Computed values

[PBEsol] titanium ruthenium oxide (TiRu3O8) in P2/m, No. 10, neutral Ti antisite on the Ru site (Ti(Ru)) (site 2 of 2), 48-atom cell: DOS within ~0.4 eV of E_F = 0.641 states/eV per atom
[AM05] scandium zirconium sulfide (Sc2ZrS3) in P63/mmc, No. 194: DOS within ~0.4 eV of E_F = 0.477 states/eV per atom